DFT results

- hexagonal La2O3 (P-3m1), Zn on La's site, charge +1, spin 1, about Cs symmetry, nucleus: La with 7 O at 2.30 to 2.70 Å, 2.7 Å from the atom with the most spin, mean of 2 alike: DD-PBE0 on HSE06 geometries (remark: a lower, rearranged state exists; the isotropic part lacks core polarization) isotropic ¹³⁹La hyperfine coupling a -5.99 MHz, axial ¹³⁹La hyperfine coupling b (A∥ = a + 2b) 12.8 MHz
- electron-impact dissociative attachment of MoF5(NiPr2) gas forming MoF4(NiPr2) and F⁻: B2GP-PLYP-D3(BJ)//ωB97X-D3(BJ) (remark: not checked against measurements) thermochemical threshold energy at 0 K 0.11 eV
- amorphous In-Ga-Zn oxide (In:Ga:Zn = 2:3:1), O atom (bonded to 3 In and 1 Ga; 2.59 Å from the defect) at interstitial H (charge -1; as H on metal; nearest metals Ga at 1.9 Å, Ga at 2.0 Å, In at 2.0 Å, Zn at 2.6 Å and In at 3.3 Å): LAK on r2SCAN geometries (remark: such values missed their lab check; a learned potential made the glass; usually not the lowest form at this charge) quadrupole coupling C_Q of ¹⁷O 2.36 MHz
- HZO (Pc), Ta–Ga complex (Ta_Hf–Ga_Hf), spin-1/2 center of approximate C1 symmetry in the -1 charge state, polar o-phase, Hf and Zr ordered on alternate (001) planes: PBEsol on HSE06 geometries net spin on all the Ga atoms 0.00 electrons, net spin on all the Hf atoms 0.03 electrons, net spin on all the O atoms 0.25 electrons, net spin on all the Ta atoms 0.54 electrons, net spin on all the Zr atoms 0.17 electrons
- alpha-quartz silica, Sn–S complex (Sn_Si–S_O), charge +3, spin 1/2, about C1 symmetry, nucleus: O with 2 Si at 1.61 to 1.62 Å, 2.97 Å from the atom with the most spin: r2SCAN on HSE06 geometries quadrupole coupling eQVzz/h of ¹⁷O -5.11 MHz, net spin on the atom (in its Voronoi cell) 0.030 electrons
- interstitial H near the interface of amorphous Al2O3 on β-Ga2O3(-201), 0.2 Å into the β-Ga2O3 from interface 1, bonded to 1 O at charge +1, bonded to 3 Al at charge -1, Fermi level at the VBM of β-Ga2O3, against H2 molecules: r²SCAN (remark: one site in one model; its depth differs with its charge; not checked against measurements) formation energy (charge +1) -2.48 eV
- gallium phosphide, vacancy–Mg complex (V_P–Mg_Ga), charge +1, spin 1/2, about C3v symmetry, nucleus: P with 3 Ga at 2.32 to 2.35 Å and 1 Mg at 2.46 Å, 4.65 Å from the atom with the most spin, mean of 3 alike: HSE (remark: this charge is never the stable one; the isotropic part lacks core polarization) principal ³¹P hyperfine value (smallest in size) 0.18 MHz, principal ³¹P hyperfine value (middle in size) 0.48 MHz, principal ³¹P hyperfine value (largest in size) 12.7 MHz
- TaN (P-6m2), Zn migration by the vacancy mechanism, on N's site, paired with a vacancy of N: r²SCAN (remark: not checked against measurements; activation energies built on it missed their lab check) migration barrier (within the (001) plane) 3.72 eV, upper bound on the migration barrier (in all three dimensions) 5.76 eV, top of the highest hop in which the guest moves (above the lowest guest-vacancy pair) 1.12 eV
- amorphous In-Zn-O with In:Zn = 5:1, O atom (bonded to 3 In; 2.82 Å from the defect) at interstitial H (charge -1; as H on metal; nearest metals In at 1.8 Å, In at 1.9 Å, Zn at 2.2 Å, Zn at 3.5 Å and In at 3.5 Å): LAK on r2SCAN geometries (remark: such values missed their lab check; a learned potential made the glass; usually not the lowest form at this charge) quadrupole coupling C_Q of ¹⁷O 3.23 MHz
- gallium arsenide, diffusion of the Fe_Ga-V_Ga complex, path: the lowest for long-range travel, charge -3: r²SCAN migration barrier 1.91 eV
- TiN (Fm-3m), open step along [11-2] on the Ti-ended (111) surface, unreconstructed, one layer high, from the vicinal (243) surface with terraces 8.9 Å wide, lowest-energy edge termination in PBEsol at midway chemical potentials, whose least coordinated atom is Ti with 3 neighbours, with 1 more N atom per period than the crystal and its terraces would have: RPBE on rescaled PBEsol geometries (remark: the same calculation in r2SCAN+rVV10 missed its lab check; the unreconstructed terrace may be unstable against steps) step formation energy per period (chemical potentials midway between the pure elements' limits) -992 meV, step formation energy per length (chemical potentials midway between the pure elements' limits) -189.3 meV/Å, step formation energy per period (Ti-rich, at pure Ti's chemical potential) 542 meV, step formation energy per period (N-rich, at pure N's chemical potential) -2527 meV
- gas-phase ligand-exchange reaction AlH2F + BH3 → AlH3 + BH2F: collision-limit rate theory on ωB97M-V//ωB97X-D3(BJ) (remark: not checked against measurements; no saddle was found, and the real rate may be far lower; the pair may be trapped as a complex) log10 of an upper bound on the reaction probability per collision (100 °C, high-pressure limit) -5.4, log10 of an upper bound on the reaction probability per collision (200 °C, high-pressure limit) -4.3, log10 of an upper bound on the reaction probability per collision (300 °C, high-pressure limit) -3.6, log10 of an upper bound on the reaction probability per collision (400 °C, high-pressure limit) -3.1
- Zn substituting for Si at the (131) twin boundary in C54 TiSi2, one solute atom per 0.73 nm², with a the shortest axis and c the longest: r²SCAN (remark: not checked against measurements) segregation energy from a substitutional site in bulk TiSi2 (negative if bound) (most stable site) -0.57 eV
- hexagonal tungsten carbide (P-6m2), Os diffusion by exchange with a vacancy, W-site species + V_W pair, chemical-potential range cut off by elemental precipitation or spontaneous vacancies, stability against other compounds not imposed: PBEsol on r2SCAN geometries (remark: the same calculation in r2SCAN missed its lab check; diffusion in real samples may be far faster) activation energy of diffusion with equilibrium vacancies (W-rich) 10.73 eV, activation energy of diffusion with equilibrium vacancies (C-rich) 10.24 eV
- wurtzite ZnS with Mg on 25% of the cation sites, stress-free, one quasi-random Zn36Mg12S48 cell, single domain: HSE (remark: not checked against measurements) piezoelectric constant e33 0.28 C/m², piezoelectric constant e31 -0.17 C/m², piezoelectric constant e15 -0.13 C/m², piezoelectric constant e31,f of a clamped film -0.27 C/m²
- second transition state in the aqueous oxidation of the Si-Si bond of SiF3-SiH2PH2 (a cluster model of phosphorus-doped silicon) by HO2⁻, 3 further explicit waters, etchant at 1 mol/L, multistep oxidation; at this point: 2 Si-O bonds form, Si-Si breaks, O-O breaks and H transfer: B3LYP-D4/C-PCM Si-Si distance (bond to the leaving group) 2.445 Å, magnitude of the imaginary frequency 406 cm-1
- aluminum nitride, N–Zr complex (N_i–Zr_Al), charge +1, spin 1/2, about C1 symmetry, nucleus: Al with 4 N at 1.79 to 1.86 Å, 1.79 Å from the atom with the most spin: r2SCAN on HSE06 geometries quadrupole coupling eQVzz/h of ²⁷Al 5.34 MHz, net spin on the atom (in its Voronoi cell) 0.003 electrons
- a free-standing (001) film of 6 cation layers cut from antipolar orthorhombic (Pbca) HfO2, indexed on a 10.0 × 5.2 × 5.0 Å cell, bare, doped with 2 La for Hf and 1 O vacancy per 52 Å² cell, dopants in the outermost cation layer: r2SCAN+rVV10 (remark: not checked against measurements) solution energy (taking up hexagonal La2O3 and giving off monoclinic HfO2) -0.602 eV per La, change on doping in the vacuum-level step (face near the dopants minus far face) -2.40 eV
- phosphorus vacancy near the heterointerface of pseudomorphic In0.5Ga0.5As grown on InP(001), InP side of interface 1, depth 5.2 Å, 4 In first neighbours: HISS (remark: one site in one model; the same calculation in HSE06 missed its lab check) effective correlation energy U (charge +2) -0.31 eV, effective correlation energy U (charge +1) 1.10 eV, effective correlation energy U (charge 0) -0.15 eV
- amorphous In-Ga-O with In:Ga = 1:1, O atom (bonded to 1 In and 2 Ga; 2.70 Å from the defect) at an O vacancy holding one H (charge -1; as H on metal; the missing O was bonded to 1 In and 2 Ga; nearest metals Ga at 2.0 Å, Ga at 2.2 Å, In at 2.3 Å, In at 2.8 Å and In at 3.5 Å): r²SCAN (remark: not checked against measurements; a learned potential made the glass; metals trap two of the electrons, and in HSE06 such forms are almost never as stable as charge +1; includes a lasting rearrangement of the glass; without the cell's charged background, about 0.2 eV higher per unit of positive charge; with the core hole its sign may differ) initial-state O 1s binding-energy shift (relative to its element's mean in the defect-free film) -0.47 eV, initial-state O 1s binding-energy shift (relative to the same atom without the defect) 0.01 eV
- cyclo[CH2CH2CH2CHCH]_ads → cyclo[CH2CH2CHCHCH]_ads + H_ads at the iridium (100) surface: RPBE//rev-vdW-DF2 (remark: not checked against measurements) reaction energy (each species adsorbed separately) -0.26 eV
- interstitial H near the Si3N4/GaN interfaces on both polar faces, 4.9 Å into GaN from interface 2, N face (000-1) of GaN against Si3N4, bonded to 1 N at charge +1 and to 3 Ga at charge -1: HISS (remark: one site in one model; the same calculation in HSE06 missed its lab check) effective correlation energy U (charge 0) -2.65 eV
- cubic hafnium nitride (Fm-3m), substitutional Be impurity at the N site, rich limits from the elemental reference phases or the onset of spontaneous vacancy formation, neglecting secondary compound phases: r²SCAN (remark: not checked against measurements) solution energy (Hf-rich, Be from bulk Be) 1.05 eV, solution energy (N-rich, Be from bulk Be) 1.94 eV
- cubic cobalt aluminide (Pm-3m), under uniaxial tension along [211], all other stress components relaxed: GGA-PBEsol true tensile stress (at 15% tensile strain) 22.6 GPa, true tensile stress (at 17.5% tensile strain) 23.2 GPa, true tensile stress (at 20% tensile strain) 23.6 GPa, true tensile stress (at 22.5% tensile strain) 23.6 GPa, true tensile stress (at 23.8% tensile strain) 23.4 GPa, true tensile stress (at 25% tensile strain) 22.8 GPa